First-principles data

We ran PET-OMAD-S (machine-learned potential) on InAlPAs [P3m1] (-2.4% biaxial strain in the (0001) plane) and found that its frequency of the lowest Γ-point optical mode (negative values denote imaginary frequencies) is 59.72 cm^-1.
When Si2 Ta1 Ti1 [No. 65] (-2% (001) biaxial strain) is calculated with PET-OMat-S (machine-learned potential), the frequency of the lowest Γ-point optical mode (negative values denote imaginary frequencies) is -45.59 cm^-1.
When B1 lithium chloride (-2% (110) biaxial strain) is calculated with PET-OMAD-S (machine-learned potential), the frequency of the lowest Γ-point optical mode (negative values denote imaginary frequencies) is 200.2 cm^-1.
When Al3 N1 O3 [No. 166] ([0001] axis strained uniaxially by +2%) is calculated with PBEsol, the frequency of the lowest Γ-point optical mode (negative values denote imaginary frequencies) is 210.8 cm^-1 and the relative permittivity ε<sub>r</sub> (electronic contribution, averaged over directions) is 3.670.
We ran r²SCAN on Br4 Cu1 Na3 [No. 215] and found that its frequency of the lowest Γ-point optical mode (negative values denote imaginary frequencies) is 34.18 cm^-1 and its relative permittivity ε<sub>r</sub> (electronic contribution, averaged over directions) is 2.690.
We ran SevenNet-l3i5 (machine-learned potential) on N2 Nb1 Zr1 [No. 123] (-1.2% (110) biaxial strain) and found that its frequency of the lowest Γ-point optical mode (negative values denote imaginary frequencies) is 113.5 cm^-1.
We ran Stillinger-Weber (force field) on ordered Cd<sub>0.25</sub>Hg<sub>0.75</sub>S<sub>0.5</sub>Te<sub>0.5</sub> [No. 35] and found that its frequency of the lowest Γ-point optical mode (negative values denote imaginary frequencies) is 50.38 cm^-1.
We ran SevenNet-l3i5 (machine-learned potential) on Hg1 Se1 Sn1 Te1 [No. 160] and found that its frequency of the lowest Γ-point optical mode (negative values denote imaginary frequencies) is 14.22 cm^-1.
When Al1 Ir1 Ru1 Ti1 [No. 99] is calculated with PBEsol, the frequency of the lowest Γ-point optical mode (negative values denote imaginary frequencies) is 145.1 cm^-1.
We ran PBEsol on ordered Sn<sub>0.5</sub>Ge<sub>0.5</sub>S<sub>0.5</sub>Se<sub>0.5</sub> [No. 156] and found that its frequency of the lowest Γ-point optical mode (negative values denote imaginary frequencies) is 53.32 cm^-1.
We ran r2SCAN+rVV10 on O2 Sn1 Zn1 [No. 99] (at 2 GPa) and found that its frequency of the lowest Γ-point optical mode (negative values denote imaginary frequencies) is 156.8 cm^-1.
We ran PBEsol on Ni1 Pb2 Zn1 [No. 164] and found that its frequency of the lowest Γ-point optical mode (negative values denote imaginary frequencies) is 85.23 cm^-1.
We ran SevenNet-0 (machine-learned potential) on Cu1 Mo2 Rh2 [No. 107] and found that its frequency of the lowest Γ-point optical mode (negative values denote imaginary frequencies) is 67.14 cm^-1.
We ran vdW-DF-cx on hafnium silicon selenide (HfSiSe) [No. 129] and found that its frequency of the lowest Γ-point optical mode (negative values denote imaginary frequencies) is 97.78 cm^-1.
When ordered In<sub>0.5</sub>Ga<sub>0.5</sub>Te [No. 160] is calculated with r2SCAN+rVV10, the frequency of the lowest Γ-point optical mode (negative values denote imaginary frequencies) is 41.55 cm^-1.
When CuAl5 [P-3m1] (-4.5% uniaxial strain along [0001], other dimensions held) is calculated with MACE-MPA-0 (machine-learned potential), the frequency of the lowest Γ-point optical mode (negative values denote imaginary frequencies) is 21.54 cm^-1.